VMnRuGa [F-43m, no. 216] by r2SCAN meta-GGA → volume per atom 13.3 Å^3/atom